Ti substituting for Zr in HfZrVN3 (space group P3m1) (1 in 4) was studied in vdW-DF-cx, where its spin polarization around the Fermi energy equals 2.12 %, its total magnetic moment per cell equals 0.465 μ_B and its maximum local spin moment equals 0.762 μ_B.

A sheet of antimony(III) bromide (SbBr3) (space group C2/m) (2-layer slab) was studied in vdW-DF, where its cleavage energy equals 0.2 J/m^2.

The (110) surface of K2TlIn (space group F-43m) (5.8 Å film) was studied in PBEsol, where its electron affinity equals 0.9 eV.

Within PBEsol, a Cd-on-Al substitution (CdAl) in ScGa2AlN4 (space group P-42m) (site fraction 1/4) is found to have a substitutional energy of 5.2 eV.

Within PBE+D3(BJ), a Ga-on-Ge substitution (GaGe) in ordered Ge0.5Si0.5O2 (space group P-42_1m) (site fraction 1/4) (remark: doubtful: it includes the strain energy of another functional's geometry) is found to have a substitutional energy of 1.3 eV.

Within PBEsol, the (100) facet of stishovite (silicon dioxide) (space group P4_2/mnm) (10.5-Å-thick slab) is found to have an IP of 8.6 eV. When SiO2 (amorphous) is measured, the ionisation energy is 9.4 eV.

Within PBEsol, spinel CuTiCrS4 (space group Imma) is found to have a mean density of states in a window of roughly ±0.4 eV centred on E_F of 0.324 states/eV per atom, a spin polarization around the Fermi energy of 24.93 %, a maximum local spin moment of 2.660 μ_B and a mixing energy relative to CuTi2S4 and CuCr2S4 in the Fd-3m structure of -1.589 meV/atom.

Within PBE+D3(BJ), a sheet of NbWS2Se2 (space group Pm) (2-layer slab) is found to have a WF of 5.5 eV.

Within LDA, Se substituting for C in hexagonal WC (space group P-6m2) (under -3% of biaxial strain in the (0001) plane, 1 in 18) (remark: doubtful: it includes the strain energy of another functional's geometry) is found to have a substitutional energy of 4.9 eV.

A Si-on-P substitution (SiP) in Mg2PBr (space group R3m) (site fraction 1/7) was studied in HSE06, where its total magnetic moment per cell equals 1 μ_B and its maximum local spin moment equals 0.218 μ_B.

Within r²SCAN, a neutral native Te interstitial (Te(i)) in BaZrTe6 (space group Amm2) (32 atoms per supercell) is found to have a mean density of states in a window of roughly ±0.4 eV centred on E_F of 0.339 states/eV per atom.

The (110) surface of LiBi (space group P4/mmm) (7.1 Å film) was studied in r²SCAN, where its average nearest-neighbour interatomic distance equals 3.160 Å, its geometric slab thickness excluding atomic radii equals 4.749 Å and its shortest nearest-neighbor distance equals 3.149 Å.

rock salt zinc(II) oxide(110) surface (space group Fm-3m) (10.7-Å-thick slab) was studied in BLYP+D3, where its computed band gap equals 0.0 eV. When bulk ZnO (phase not stated) is measured, the band gap is 3.37 eV (intrinsic ZnO).

Within PBEsol, a neutral Mo vacancy in MoPO5 (space group P4/n) (28-atom cell) is found to have a maximum atomic displacement in the host lattice of 0.194 Å.

The (11-20) facet of caesium dichloroiodide (CsICl2) (space group R-3m) (9.0-Å-thick slab) was studied in PBE+D3(BJ) (remark: doubtful: it includes the strain energy of another functional's geometry), where its specific surface energy equals 0.2 J/m^2.

Ga3PAsSb(11-20) surface (space group P3m1) (8.2-Å-thick slab) was studied in HSE06, where its electron affinity equals 3.7 eV.

Within PBEsol, Mn2NiAuSb2(11-20) surface (space group R3m) (4.3-Å-thick slab) is found to have a specific surface energy of 1.0 J/m^2.

NaAu2 (space group P6_3/mmc) was studied in PBE, where its ΔE_f equals -0.4 eV per atom.

Within EAM (force field), FeCo2Pd (space group P4mm) (remark: without LO-TO splitting) is found to have a highest-frequency Γ mode without LO–TO splitting of 291 cm⁻¹.

A Ti-on-Zr substitution (TiZr) in AuBe5-type ZrNi5 (space group F-43m) (site fraction 1/4) was studied in PBE, where its maximum local spin moment equals 0.234 μ_B.

CdMgSTe (space group P3m1) was studied in PET-OMat-S+D3(BJ) (machine-learned potential), where its V/N equals 29 Å3/atom.

Within PBE, the (11-20) surface of CaZrSb2 (space group R-3m) (6.3 Å film) is found to have an average nearest-neighbour interatomic distance of 2.941 Å, a geometric slab thickness excluding atomic radii of 4.661 Å and a shortest nearest-neighbor distance of 2.865 Å.

Within optB86b-vdW, a neutral C vacancy in Ta3CN2 (space group R32) (24-atom cell) is found to have a mean density of states in a window of roughly ±0.4 eV centred on E_F of 0.352 states/eV per atom.

Within r²SCAN, a Ga-on-Sn substitution (GaSn) in ordered Sn0.5Si0.5O2 (space group P2_1) (site fraction 1/4) is found to have a total magnetic moment per cell of 0.999 μ_B and a maximum local spin moment of 0.468 μ_B.